{"formula": "Fe4CoRh", "sg": "F-43m, No. 216", "xc": "hybrid DFT (HSE06)", "elastic constant C44 [GPa]": 56.54, "largest spin moment on one atom [μB]": 3.091, "Poisson's ratio (Hill average)": 0.311, "longitudinal speed of sound in a polycrystal [km/s]": 5.471, "transverse speed of sound in a polycrystal [km/s]": 2.868, "elastic Debye temperature [K]": 406.4}